Mg2Ir3Zn3 (space group Amm2), (010) surface, 5.9 Å film by LDA (remark: doubtful) → work function 4.77 eV
Co2Pt2Cu3 (space group C2/m), (100) surface, 10.2 Å film by HSE06 → work function 4.91 eV
Y₂Pt₄InAl, (10-10) film, around 8 angstroms thick, outermost platinum swapped out for nickel by PBEsol → work function 3.59 eV
Bi₅Se₈ (001) surface (space group F4̄3m), film 6.0 angstroms in thickness by PBEsol → work function 5.08 eV
MnP-type platinum silicide (001) surface, film 5.9 angstroms in thickness by PBEsol → work function 4.73 eV; vs experiment: PtSi (Pnma): work function = 5.4 eV (approximate mid-value of reported values)
ScIrCoSn (space group F-43m), (110) surface, 6.7 Å film by r²SCAN → work function 4.08 eV
Ta₄Ru (100) surface (space group I4/m), film 7.2 angstroms in thickness by PBEsol → work function 3.92 eV
PtBiSe (001) surface (space group P2₁3), film 12.9 angstroms in thickness by r2SCAN+SOC → work function 4.54 eV
Zr₂Ni₂Au (100) surface (space group P4/mbm), film 10.4 angstroms in thickness by HSE12s → work function 3.54 eV
V₄Cr₂Mn₃ (101̄0) surface (space group P3̄m1), film 13.9 angstroms in thickness by WC → work function 3.77 eV
BaScSn (space group P4/nmm), (100) surface, 5.0 Å film by EV93 → work function 2.40 eV
VMo (110) surface (space group Pm3̄m), film 12.9 angstroms in thickness by r2SCAN+rVV10 → work function 4.79 eV
BaGa5, (10-10) film, about 8 Å thick by PBEsol → work function 4.01 eV
BaSr₈Ca₄ (100) surface (space group I4/m), film 14.8 angstroms in thickness by HSE06 → work function 2.59 eV
ordered Hf₀.₈Zr₀.₂Co (101) surface (space group P4/mmm), film 9.2 angstroms in thickness by r²SCAN → work function 3.94 eV
BaAu₆Ge (112̄0) surface (space group R3̄m), film 10.2 angstroms in thickness by r²SCAN → work function 4.56 eV
InGaSTe, cobalt-on-gallium substitution (Co_Ga) in a sheet, substituted fraction x = 1/9 by r²SCAN (remark: doubtful) → work function 5.52 eV
Hf₂TiN (010) surface (space group Immm), film 10.2 angstroms in thickness by r²SCAN → work function 3.41 eV
TiCoNiCu (110) surface (space group P4mm), film 4.2 angstroms in thickness by AM05 → work function 4.06 eV
Cr₄N (010) surface (space group Fdd2), film 9.2 angstroms in thickness by EV93 → work function 3.25 eV
SrAl, (11-20) film, about 9 Å thick by HSE06 → work function 3.24 eV
BaPtGa₂ (112̄0) surface (space group R3̄m), film 8.6 angstroms in thickness by HISS+SOC → work function 3.27 eV
HfPdCu (110) surface (space group P4/mmm), film 9.5 angstroms in thickness by r²SCAN → work function 4.33 eV
Mn₂Zn₅, (001) film, ~10 Å slab cut parallel to {11-23} of the hexagonal parent structure, with Ni occupying the outermost Mn sites by PBEsol → work function 4.28 eV